Simulation summary

At the r2SCAN level, cubic Mn2Co6C (space group Fm-3m) shows a permittivity at 633 nm (ε1) of 5.5 and a permittivity at 633 nm (ε2) of 20.
At the r2SCAN level, CoZn4 (space group I4/m) shows a permittivity at 633 nm (ε1) of -0.69 and a permittivity at 633 nm (ε2) of 31.
According to r2SCAN, orthorhombic Sc2RhSn6 (space group Cmmm) has a permittivity at 633 nm (ε1) of -2.0 and a permittivity at 633 nm (ε2) of 24.
According to r2SCAN, Y3Cu2In (space group P4/mmm) has a permittivity at 633 nm (ε1) of 0.71 and a permittivity at 633 nm (ε2) of 14.
According to r2SCAN, rhombohedral SrNi4Sb2 (space group R-3m) has a permittivity at 633 nm (ε1) of -3.3 and a permittivity at 633 nm (ε2) of 12.
At the r2SCAN level, monoclinic ZrAu6In (space group C2/m) shows a permittivity at 633 nm (ε1) of -8.7 and a permittivity at 633 nm (ε2) of 26.
According to r2SCAN, orthorhombic Hf4IrCu (space group Cmmm) has a permittivity at 633 nm (ε1) of 2.7 and a permittivity at 633 nm (ε2) of 22.
At the r2SCAN+rVV10 level, orthorhombic Sr2Au2Sb (space group Immm) shows a permittivity at 633 nm (ε1) of 3.8 and a permittivity at 633 nm (ε2) of 14.
At the r2SCAN level, tetragonal TiAg3 (space group P4/nmm) shows a permittivity at 633 nm (ε1) of -17 and a permittivity at 633 nm (ε2) of 21.
According to r2SCAN, Hf3MoB4 (space group Pm) has a permittivity at 633 nm (ε1) of 9.4 and a permittivity at 633 nm (ε2) of 18.
According to r2SCAN, trigonal Ti4Sb2AsP (space group P-3m1) has a permittivity at 633 nm (ε1) of 5.5 and a permittivity at 633 nm (ε2) of 15.
According to r2SCAN, orthorhombic ZrAuInGa (space group Pmmm) has a permittivity at 633 nm (ε1) of 4.2 and a permittivity at 633 nm (ε2) of 24.
At the r2SCAN level, Y2CoAl3 (space group R-3m) shows a permittivity at 633 nm (ε1) of -2.8 and a permittivity at 633 nm (ε2) of 19.
At the r2SCAN level, orthorhombic Hf3PN6 (space group Cmc21) shows a permittivity at 633 nm (ε1) of 5.0 and a permittivity at 633 nm (ε2) of 1.4.
At the r2SCAN level, orthorhombic LaPtAg (space group Pnma) shows a permittivity at 633 nm (ε1) of -0.78 and a permittivity at 633 nm (ε2) of 12.
According to r2SCAN, monoclinic Ca4Ga2Sn5 (space group P2/m) has a permittivity at 633 nm (ε1) of -0.30 and a permittivity at 633 nm (ε2) of 21.
According to r2SCAN, cubic Cu2TiGa (space group Fm-3m) has a permittivity at 633 nm (ε1) of 2.5 and a permittivity at 633 nm (ε2) of 12.
At the r2SCAN+rVV10 level, tetragonal Sr4Bi2N (space group I4/mmm) shows a permittivity at 633 nm (ε1) of 5.4 and a permittivity at 633 nm (ε2) of 0.39.
According to r2SCAN, tetragonal Ag3SiS4 (space group I-42m) has a permittivity at 633 nm (ε1) of 3.1 and a permittivity at 633 nm (ε2) of 0.73.
According to r2SCAN, monoclinic Li3ZnGa (space group P21/m) has a permittivity at 633 nm (ε1) of -1.6 and a permittivity at 633 nm (ε2) of 8.8.
At the r2SCAN level, cubic Pd2PtSn (space group F-43m) shows a permittivity at 633 nm (ε1) of -7.1 and a permittivity at 633 nm (ε2) of 10.
According to r2SCAN, tetragonal V5Cr4Au (space group P4/mmm) has a permittivity at 633 nm (ε1) of 13 and a permittivity at 633 nm (ε2) of 22.
At the r2SCAN level, Ag5ZnIn (space group P4/mmm) shows a permittivity at 633 nm (ε1) of -17 and a permittivity at 633 nm (ε2) of 4.3.
According to r2SCAN, tetragonal ScPd6Bi (space group P4/mmm) has a permittivity at 633 nm (ε1) of 4.5 and a permittivity at 633 nm (ε2) of 28.